RhTe in P2_1/c was studied in r2SCAN, where its number of 4d electrons per rhodium atom in filled states equals 8.3, its E_F-referenced center of mass of the occupied Rh 4d partial DOS equals -2.77 eV, its number of 5s electrons per tellurium atom in filled states equals 1.8, its E_F-referenced center of mass of the occupied Te 5s partial DOS equals -12.50 eV, its number of 5p electrons per tellurium atom in filled states equals 4.0 and its E_F-referenced center of mass of the occupied Te 5p partial DOS equals -4.54 eV.

ZnAg4Ca5 in P4/mmm was studied in r2SCAN, where its number of 4d electrons per silver atom in filled states equals 9.9, its E_F-referenced center of mass of the occupied Ag 4d partial DOS equals -5.04 eV, its number of 3d electrons per zinc atom in filled states equals 10 and its E_F-referenced center of mass of the occupied Zn 3d partial DOS equals -7.19 eV.

luzonite-type AlGa3As4 was studied in r2SCAN, where its number of 4p electrons per arsenic atom in filled states equals 3.7 and its centre of gravity of the occupied As 4p states with respect to the top of the valence band equals -2.89 eV.

Within r2SCAN, Rh5Mg4Y in P4/mmm is found to have a number of 4d electrons per yttrium atom in filled states of 2.1, an E_F-referenced center of mass of the occupied Y 4d partial DOS of -2.44 eV, a number of 4d electrons per rhodium atom in filled states of 8.7 and an E_F-referenced center of mass of the occupied Rh 4d partial DOS of -1.87 eV.

C2H6CdCl2N10 in P21/c was studied in r2SCAN+rVV10, where its number of 1s electrons per hydrogen atom in filled states equals 0.5, its centre of gravity of the occupied H 1s states with respect to the top of the valence band equals -8.02 eV, its number of 3p electrons per chlorine atom in filled states equals 5.7 and its centre of gravity of the occupied Cl 3p states with respect to the top of the valence band equals -1.33 eV.

Within r2SCAN, Ir3Rh3Ti2 in Pmmm is found to have a number of 3d electrons per titanium atom in filled states of 2.8, an E_F-referenced center of mass of the occupied Ti 3d partial DOS of -2.48 eV, a number of 4d electrons per rhodium atom in filled states of 8.2, an E_F-referenced center of mass of the occupied Rh 4d partial DOS of -2.92 eV, a number of 5d electrons per iridium atom in filled states of 7.9 and an E_F-referenced center of mass of the occupied Ir 5d partial DOS of -3.21 eV.

Rh4Mg8Ca in I4/mmm was studied in r2SCAN, where its number of 4d electrons per rhodium atom in filled states equals 8.9 and its E_F-referenced center of mass of the occupied Rh 4d partial DOS equals -1.92 eV.

SnCuIrTi in F-43m was studied in r2SCAN, where its number of 5s electrons per tin atom in filled states equals 1.3, its centre of gravity of the occupied Sn 5s states with respect to the top of the valence band equals -8.98 eV, its number of 5p electrons per tin atom in filled states equals 3.2 and its centre of gravity of the occupied Sn 5p states with respect to the top of the valence band equals -4.26 eV.

Within r2SCAN, Ga4ZnAg3Ca2 in P-4m2 is found to have a number of 4p electrons per gallium atom in filled states of 2.7 and an E_F-referenced center of mass of the occupied Ga 4p partial DOS of -2.55 eV.

SnZnRuCo in F-43m was studied in r2SCAN, where its number of 3d electrons per cobalt atom in filled states equals 8.0, its E_F-referenced center of mass of the occupied Co 3d partial DOS equals -1.83 eV, its number of 4d electrons per ruthenium atom in filled states equals 7.9, its E_F-referenced center of mass of the occupied Ru 4d partial DOS equals -2.17 eV, its number of 3d electrons per zinc atom in filled states equals 10 and its E_F-referenced center of mass of the occupied Zn 3d partial DOS equals -7.41 eV.

Within r2SCAN, Pd2La2GeSb in P-6m2 is found to have a number of 5d electrons per lanthanum atom in filled states of 1.9, an E_F-referenced center of mass of the occupied La 5d partial DOS of -2.15 eV, a number of 4f electrons per lanthanum atom in filled states of 0.2, an E_F-referenced center of mass of the occupied La 4f partial DOS of -1.41 eV, a number of 4d electrons per palladium atom in filled states of 9.3 and an E_F-referenced center of mass of the occupied Pd 4d partial DOS of -2.98 eV.

CrNi3Se2S2 in Cmm2 was studied in r2SCAN, where its number of 3d electrons per nickel atom in filled states equals 8.8, its E_F-referenced center of mass of the occupied Ni 3d partial DOS equals -1.99 eV, its number of 3d electrons per chromium atom in filled states equals 5.3, its E_F-referenced center of mass of the occupied Cr 3d partial DOS equals -2.73 eV, its number of 4p electrons per selenium atom in filled states equals 4.4 and its E_F-referenced center of mass of the occupied Se 4p partial DOS equals -4.13 eV.

RhBa4I5 in C2/m was studied in r2SCAN+rVV10, where its number of 5p electrons per barium atom in filled states equals 6.0, its centre of gravity of the occupied Ba 5p states with respect to the top of the valence band equals -13.18 eV, its number of 4d electrons per rhodium atom in filled states equals 9.2, its centre of gravity of the occupied Rh 4d states with respect to the top of the valence band equals -0.41 eV, its number of 5p electrons per iodine atom in filled states equals 5.7 and its centre of gravity of the occupied I 5p states with respect to the top of the valence band equals -2.63 eV.

NiCr2Te6 in P-31m was studied in r2SCAN+rVV10, where its number of 3d electrons per nickel atom in filled states equals 8.8, its E_F-referenced center of mass of the occupied Ni 3d partial DOS equals -2.49 eV, its number of 3d electrons per chromium atom in filled states equals 4.9, its E_F-referenced center of mass of the occupied Cr 3d partial DOS equals -1.94 eV, its number of 5s electrons per tellurium atom in filled states equals 1.9 and its E_F-referenced center of mass of the occupied Te 5s partial DOS equals -11.17 eV.

C14H14IN3O3S in P-1 was studied in r2SCAN+rVV10, where its number of 2p electrons per carbon atom in filled states equals 2.8, its centre of gravity of the occupied C 2p states with respect to the top of the valence band equals -5.33 eV, its number of 1s electrons per hydrogen atom in filled states equals 0.7, its centre of gravity of the occupied H 1s states with respect to the top of the valence band equals -5.87 eV, its number of 2p electrons per oxygen atom in filled states equals 4.7 and its centre of gravity of the occupied O 2p states with respect to the top of the valence band equals -3.83 eV.

InYTe2 in Pmmn was studied in r2SCAN+rVV10, where its number of 5p electrons per tellurium atom in filled states equals 4.5 and its centre of gravity of the occupied Te 5p states with respect to the top of the valence band equals -3.18 eV.